{"compound": "reaction Mo(s) + O2(g) → MoO2(s)", "method": "RPBE//rev-vdW-DF2", "remark": "not checked against measurements", "electronic reaction energy [eV]": -5.19, "reaction free energy with each gas at 1 bar (200 °C) [eV]": -4.23, "reaction free energy with each gas at 1 bar (300 °C) [eV]": -4.04, "reaction free energy with each gas at 1 bar (400 °C) [eV]": -3.86}